r2SCAN predicts that Sc_La in hexagonal La₂O₃ (M_tot = 1 μ_B at q = +1, M_tot = 0 μ_B at q = 0) (remark: one charge would lose its carrier to a band; the host itself traps this carrier about as well; this method missed its lab check) has a (0/+) charge transition level above the VBM of -0.04 eV and a (0/+) charge transition level below the CBM of 4.26 eV.
DD-r2SCAN gives V_N–Hᵢ in beta-Si₃N₄ (nitrogen site having 3 silicon neighbours, mean distance 1.73 Å, excess of spin-up over spin-down worth 1 μB at charge +1 and 0 μB at charge 0, charge +1 relaxed to a metastable form) (remark: one charge is never the lowest (negative U)) a (0/+) charge transition level above the VBM of 1.44 eV and a (0/+) charge transition level below the CBM of 5.51 eV.
PBEsol on r2SCAN geometries gives an additional nickel atom in the amorphous As₂Se₃ matrix (cell average, taking the minimum-energy configuration from each cell) (remark: not checked against measurements; a learned potential made the glass; the guest binds to a flaw of the glass in some cells; charge or spin leaves the guest in some cells; inside a band) a (2+/3+) charge transition level above the VBM of -0.24 eV.
r2SCAN with HSE06 band edges gives Mn on Al's site in luzonite Ga3AlAs4 (P-43m) (an ordered alloy) (remark: not converged with the cell's size; less sure for a partly filled d or f shell; this method missed its lab check) a (-/0) charge transition level above the VBM of 0.25 eV and a (-/0) charge transition level below the CBM of 1.42 eV.
r2SCAN+rVV10 with HSE06 band edges predicts that Cd_As in monoclinic As₂Se₃ (4e site, 3-fold Se coordination, ⟨d⟩ = 2.42 Å) (remark: a charge may not be stable; this method missed its lab check) has a (+/3+) charge transition level above the VBM of 0.14 eV and a (+/3+) charge transition level below the CBM of 1.86 eV.
DD-r2SCAN predicts that V_Cd in zinc blende CdTe (most stable configuration of each charge state) (remark: not checked against measurements) has a (2-/0) charge transition level above the VBM of 0.56 eV, a pressure derivative of the (0/-2) level position above the valence-band maximum of -68 meV/GPa and a pressure coefficient of EC − ε(0/-2) of 152 meV/GPa.
HSE06 gives Hg_Al in corundum (Al₂O₃) (M_tot = 1 μ_B at q = -2, M_tot = 0 μ_B at q = -3) a (3-/2-) charge transition level above the VBM of 7.40 eV and a (3-/2-) charge transition level below the CBM of 0.72 eV.
r2SCAN with HSE06 band edges predicts that Nᵢ in zircon-type HfSiO₄ (remark: a lower state may be missing; a charge may not be stable; an unsure finite-size correction; the carriers may be the host's own; the host's gap may be too narrow) has a (4+/5+) charge transition level above the VBM of 0.04 eV and a (4+/5+) charge transition level below the CBM of 7.21 eV.
DD-PBE0 on r2SCAN geometries predicts that W interstitial in hydrogenated amorphous silicon (a-Si:H, 10 at.% H) (cell average, taking the minimum-energy configuration from each cell) (remark: not checked against measurements; a learned potential made the glass; charge or spin leaves the guest in some cells) has a (0/+) charge transition level above the VBM of 0.45 eV.
r2SCAN with HSE06 band edges predicts that Ptᵢ in monoclinic ordered Ga₀.₁₂₅Al₀.₈₇₅N (Cm) (ordered alloy) (remark: a lower state may be missing; not converged with the cell's size; spin-orbit coupling matters here, and is left out; less sure for a partly filled d or f shell; the host's gap may be too narrow) has a (0/+) charge transition level above the VBM of 1.97 eV, a (0/+) charge transition level below the CBM of 3.26 eV, a (-/0) charge transition level above the VBM of 4.37 eV and a (-/0) charge transition level below the CBM of 0.86 eV.
r2SCAN gives Ge_Si in orthorhombic Si₂N₂O (Cmc2₁) (M_tot = 1 μ_B at q = -1, M_tot = 0 μ_B at q = -2) (remark: one charge is never the lowest (negative U); it has rearranged away from the named sites; the same atoms are lower as another defect; this method missed its lab check) a (2-/-) charge transition level above the VBM of 4.27 eV and a (2-/-) charge transition level below the CBM of 1.35 eV.
HSE06 gives Al_Ga–Zn_Ga in wurtzite GaN (P6₃mc) (M_tot = 1 μ_B at q = 0, M_tot = 0 μ_B at q = -1) a (-/0) charge transition level above the VBM of 0.33 eV and a (-/0) charge transition level below the CBM of 2.89 eV.
r2SCAN predicts that Be_In–Mg_In in zinc blende InP (most stable configuration of each charge state) (remark: the pair may not be bound) has a (2-/0) charge transition level above the VBM of 0.01 eV, a pressure derivative of the (0/-2) level position above the valence-band maximum of -50 meV/GPa and a pressure coefficient of EC − ε(0/-2) of 135 meV/GPa.
DD-RSH-CAM gives Rh_Ti in rhombohedral BaTiO₃ (R3m) (remark: less sure for a partly filled d or f shell; the carriers may be the host's own; a charge may not be stable) a (3-/2-) charge transition level above the VBM of 3.81 eV and a (3-/2-) charge transition level below the CBM of 1.38 eV.
DD-r2SCAN predicts that Ga on Si's site next to Ga on Si's site in alpha-quartz SiO2 (P3221) (in its lowest form at each charge) (remark: not checked against measurements) has a (-/0) charge transition level above the VBM of 2.63 eV, a pressure derivative of the (0/-1) level position above the valence-band maximum of -20 meV/GPa and a pressure coefficient of EC − ε(0/-1) of 149 meV/GPa.
r2SCAN with HSE06 band edges gives Fe_Al in rhombohedral perovskite LaAlO₃ (remark: less sure for a partly filled d or f shell; r2SCAN misplaces the host's 4f levels; the host's gap may be too narrow; this method missed its lab check) a (-/0) charge transition level above the VBM of 3.89 eV and a (-/0) charge transition level below the CBM of 1.42 eV.